Compound; Symmetry; Theory; Result
Sn₄Pt₃RhCa₂; No. 115; r²SCAN; "number of 5p electrons per tin atom in filled states 2.9; centre of gravity of the occupied Sn 5p states with respect to the Fermi energy -3.53 eV"
Ir₅Sc₂Ge; No. 55; r²SCAN; "number of 4p electrons per germanium atom in filled states 2.9; centre of gravity of the occupied Ge 4p states with respect to the Fermi energy -4.37 eV"
ScHf2Ga2; P4/mbm; r²SCAN; "number of 4p electrons per gallium atom in filled states 2.5; centre of gravity of the occupied Ga 4p states with respect to the Fermi energy -2.44 eV"
BaLaPd4; F-43m; r²SCAN; "number of 4d electrons per palladium atom in filled states 9.4; centre of gravity of the occupied Pd 4d states with respect to the Fermi energy -3.02 eV"
Ac2MgHfS6; P21/c; r²SCAN; "number of 6d electrons per actinium atom in filled states 1.7; number of 5f electrons per actinium atom in filled states 0.5; DOS-weighted average of E − E_VBM over occupied Ac 5f states -3.05 eV; number of 5d electrons per hafnium atom in filled states 2.6; number of 3p electrons per sulfur atom in filled states 4.8; DOS-weighted average of E − E_VBM over occupied S 3p states -1.94 eV"
Ga₃Y₄Si; No. 25; r²SCAN; "number of 4d electrons per yttrium atom in filled states 2.0; centre of gravity of the occupied Y 4d states with respect to the Fermi energy -1.71 eV; number of 4s electrons per gallium atom in filled states 1.1; centre of gravity of the occupied Ga 4s states with respect to the Fermi energy -6.30 eV; number of 4p electrons per gallium atom in filled states 2.4; centre of gravity of the occupied Ga 4p states with respect to the Fermi energy -2.00 eV"
Ni₁₂MoGe₃; No. 123; r²SCAN; "number of 4p electrons per germanium atom in filled states 3.1; centre of gravity of the occupied Ge 4p states with respect to the Fermi energy -5.13 eV"
AlGa₃Ta₂; No. 12; r²SCAN; "number of 5d electrons per tantalum atom in filled states 4.2; centre of gravity of the occupied Ta 5d states with respect to the Fermi energy -2.42 eV; number of 4s electrons per gallium atom in filled states 1.0; centre of gravity of the occupied Ga 4s states with respect to the Fermi energy -6.52 eV; number of 4p electrons per gallium atom in filled states 2.1; centre of gravity of the occupied Ga 4p states with respect to the Fermi energy -3.70 eV"
Mn₂Mg₃Si₄O₁₄; No. 15; r2SCAN+U; "number of 3d electrons per manganese atom in filled states 4.9; DOS-weighted average of E − E_VBM over occupied Mn 3d states -3.22 eV; number of 3p electrons per silicon atom in filled states 0.9; DOS-weighted average of E − E_VBM over occupied Si 3p states -5.38 eV; number of 2p electrons per oxygen atom in filled states 5.2; DOS-weighted average of E − E_VBM over occupied O 2p states -3.51 eV"
Fe₄NbZr; No. 216; r²SCAN; "number of 4d electrons per zirconium atom in filled states 3.2; centre of gravity of the occupied Zr 4d states with respect to the Fermi energy -2.49 eV; number of 4d electrons per niobium atom in filled states 4.3; centre of gravity of the occupied Nb 4d states with respect to the Fermi energy -2.50 eV; number of 3d electrons per iron atom in filled states 6.7; centre of gravity of the occupied Fe 3d states with respect to the Fermi energy -2.68 eV"
RbHSeO4; P1; r²SCAN; "number of 4p electrons per rubidium atom in filled states 6.0; DOS-weighted average of E − E_VBM over occupied Rb 4p states -7.65 eV; number of 1s electrons per hydrogen atom in filled states 0.4; DOS-weighted average of E − E_VBM over occupied H 1s states -6.98 eV; number of 4p electrons per selenium atom in filled states 1.5; DOS-weighted average of E − E_VBM over occupied Se 4p states -4.91 eV"
C4H6ClN3O5; Pca21; r2SCAN+rVV10; "number of 2p electrons per nitrogen atom in filled states 3.9; DOS-weighted average of E − E_VBM over occupied N 2p states -6.03 eV; number of 3p electrons per chlorine atom in filled states 1.4; DOS-weighted average of E − E_VBM over occupied Cl 3p states -7.58 eV"
NbRh4Al5; P4/mmm; r²SCAN; "number of 4d electrons per niobium atom in filled states 4.4; centre of gravity of the occupied Nb 4d states with respect to the Fermi energy -2.27 eV; number of 4d electrons per rhodium atom in filled states 8.5; centre of gravity of the occupied Rh 4d states with respect to the Fermi energy -3.53 eV; number of 3p electrons per aluminum atom in filled states 2.0; centre of gravity of the occupied Al 3p states with respect to the Fermi energy -4.50 eV"
In₂Ni₂Sc; No. 164; r²SCAN; "number of 5p electrons per indium atom in filled states 2.4; centre of gravity of the occupied In 5p states with respect to the Fermi energy -3.06 eV"
Au₆Mg₈Sc; No. 148; r²SCAN; "number of 3d electrons per scandium atom in filled states 2.0; centre of gravity of the occupied Sc 3d states with respect to the Fermi energy -2.43 eV; number of 5d electrons per gold atom in filled states 9.8; centre of gravity of the occupied Au 5d states with respect to the Fermi energy -5.13 eV"
Ni₂Mg₃Ge; No. 227; r²SCAN; "number of 3d electrons per nickel atom in filled states 9.0; centre of gravity of the occupied Ni 3d states with respect to the Fermi energy -1.88 eV; number of 4s electrons per germanium atom in filled states 1.6; centre of gravity of the occupied Ge 4s states with respect to the Fermi energy -9.41 eV; number of 4p electrons per germanium atom in filled states 3.7; centre of gravity of the occupied Ge 4p states with respect to the Fermi energy -4.08 eV"
Zn₄Mg₂Sr₃; No. 12; r²SCAN; "number of 3d electrons per zinc atom in filled states 10; centre of gravity of the occupied Zn 3d states with respect to the Fermi energy -7.30 eV"
ZnMg₂Sc₂; No. 139; r²SCAN; "number of 3d electrons per scandium atom in filled states 2.1; centre of gravity of the occupied Sc 3d states with respect to the Fermi energy -1.32 eV; number of 3d electrons per zinc atom in filled states 9.9; centre of gravity of the occupied Zn 3d states with respect to the Fermi energy -7.37 eV"
InY₃O; No. 40; r2SCAN+rVV10; "number of 4d electrons per yttrium atom in filled states 1.7; centre of gravity of the occupied Y 4d states with respect to the Fermi energy -2.04 eV; number of 5s electrons per indium atom in filled states 1.2; centre of gravity of the occupied In 5s states with respect to the Fermi energy -5.51 eV; number of 5p electrons per indium atom in filled states 2.7; centre of gravity of the occupied In 5p states with respect to the Fermi energy -1.53 eV"
Ir₃La₆Sb; No. 11; r²SCAN; "number of 5d electrons per lanthanum atom in filled states 2.1; centre of gravity of the occupied La 5d states with respect to the Fermi energy -2.30 eV; number of 4f electrons per lanthanum atom in filled states 0.2; centre of gravity of the occupied La 4f states with respect to the Fermi energy -2.22 eV; number of 5d electrons per iridium atom in filled states 8.0; centre of gravity of the occupied Ir 5d states with respect to the Fermi energy -2.68 eV"
AuAg₂RbSe₂; No. 58; r2SCAN+rVV10; "number of 4p electrons per selenium atom in filled states 4.9; DOS-weighted average of E − E_VBM over occupied Se 4p states -2.94 eV"
Zn₄Au₃Cu₂; No. 12; r²SCAN; "number of 3d electrons per copper atom in filled states 9.8; centre of gravity of the occupied Cu 3d states with respect to the Fermi energy -3.00 eV; number of 5d electrons per gold atom in filled states 9.8; centre of gravity of the occupied Au 5d states with respect to the Fermi energy -5.28 eV; number of 3d electrons per zinc atom in filled states 10; centre of gravity of the occupied Zn 3d states with respect to the Fermi energy -7.85 eV"
In₂Sc₅Sb; No. 140; r²SCAN; "number of 3d electrons per scandium atom in filled states 1.8; centre of gravity of the occupied Sc 3d states with respect to the Fermi energy -1.36 eV; number of 5s electrons per indium atom in filled states 1.2; centre of gravity of the occupied In 5s states with respect to the Fermi energy -5.90 eV; number of 5p electrons per indium atom in filled states 2.7; centre of gravity of the occupied In 5p states with respect to the Fermi energy -2.00 eV"
PtMnGeO₆; No. 163; r2SCAN+U; "number of 3d electrons per manganese atom in filled states 4.8; DOS-weighted average of E − E_VBM over occupied Mn 3d states -4.81 eV; number of 5d electrons per platinum atom in filled states 7.5; DOS-weighted average of E − E_VBM over occupied Pt 5d states -4.25 eV; number of 4s electrons per germanium atom in filled states 0.6; DOS-weighted average of E − E_VBM over occupied Ge 4s states -8.39 eV"
Rb₃OI; No. 194; r2SCAN+rVV10; "number of 4p electrons per rubidium atom in filled states 6.0; DOS-weighted average of E − E_VBM over occupied Rb 4p states -11.64 eV; number of 2p electrons per oxygen atom in filled states 5.4; DOS-weighted average of E − E_VBM over occupied O 2p states -0.51 eV; number of 5p electrons per iodine atom in filled states 5.7; DOS-weighted average of E − E_VBM over occupied I 5p states -3.91 eV"
K₂LuCO₇P; No. 11; r²SCAN; "number of 2p electrons per carbon atom in filled states 1.4; DOS-weighted average of E − E_VBM over occupied C 2p states -5.48 eV; number of 3p electrons per phosphorus atom in filled states 1.1; DOS-weighted average of E − E_VBM over occupied P 3p states -5.32 eV; number of 2p electrons per oxygen atom in filled states 4.9; DOS-weighted average of E − E_VBM over occupied O 2p states -2.85 eV"
CoYF₆; No. 5; r2SCAN+U; "number of 4d electrons per yttrium atom in filled states 0.9; DOS-weighted average of E − E_VBM over occupied Y 4d states -2.55 eV; number of 3d electrons per cobalt atom in filled states 6.6; DOS-weighted average of E − E_VBM over occupied Co 3d states -4.29 eV; number of 2p electrons per fluorine atom in filled states 5.6; DOS-weighted average of E − E_VBM over occupied F 2p states -1.98 eV"
RbDySe₂O₈; No. 147; r²SCAN; "number of 2p electrons per oxygen atom in filled states 4.9; DOS-weighted average of E − E_VBM over occupied O 2p states -1.86 eV"
NbTi₃Zr; No. 12; r²SCAN; "number of 4d electrons per zirconium atom in filled states 3.2; centre of gravity of the occupied Zr 4d states with respect to the Fermi energy -1.38 eV; number of 3d electrons per titanium atom in filled states 2.9; centre of gravity of the occupied Ti 3d states with respect to the Fermi energy -1.19 eV; number of 4d electrons per niobium atom in filled states 4.5; centre of gravity of the occupied Nb 4d states with respect to the Fermi energy -1.59 eV"
GaRbH₂; No. 62; r²SCAN; "number of 1s electrons per hydrogen atom in filled states 1.2; DOS-weighted average of E − E_VBM over occupied H 1s states -4.15 eV"
Cu₃Mn₂Sc₄C₃; No. 15; r²SCAN; "number of 2p electrons per carbon atom in filled states 3.5; centre of gravity of the occupied C 2p states with respect to the Fermi energy -2.97 eV"
PuK₂RbI₆; No. 146; r2SCAN+U; "number of 4p electrons per rubidium atom in filled states 6.0; DOS-weighted average of E − E_VBM over occupied Rb 4p states -10.01 eV; number of 3p electrons per potassium atom in filled states 6.0; DOS-weighted average of E − E_VBM over occupied K 3p states -12.85 eV; number of 6d electrons per plutonium atom in filled states 2.0; number of 5f electrons per plutonium atom in filled states 5.3"